DFT results

A (10-10) slab of 6H-Ba3Cr2MoO9 was studied in r2SCAN, where its surface energy per unit area equals 1.26 J m⁻².
Within r2SCAN, a (10-11) slab of hexagonal Mg2Sn intermetallic (space group P-62m) is found to have a surface energy per unit area of 0.61 J m⁻².